Calculated properties

Formula & Space group & Functional & Remark & Formation energy per atom [eV/atom] \\
\hline
GeSi2C2Sn & P3m1 & r²SCAN+SOC & doubtful: it includes the strain energy of another functional's geometry & 0.44 \\
monoclinic Pd3CoGe2Si2 & Pm & RPBE & doubtful: it includes the strain energy of another functional's geometry & -0.40 \\